Computed values

compound  case  functional  remark  solution energy (taking up bixbyite In2O3 and giving off monoclinic HfO2) [eV per In]
vacuum-separated HfO2 (001) slab containing 6 cation planes and constructed from the non-centrosymmetric orthorhombic structure (space group Pca2_1)  c polar, 52 Å² 1×2 cell, 2 × (OH⁻ on the P+ surface, H⁺ on the P− surface), 2 In replacing Hf in the outermost cation layer at P−, 1 oxygen vacancy per cell  LDA on r²SCAN+rVV10 geometries  not checked against measurements  -0.374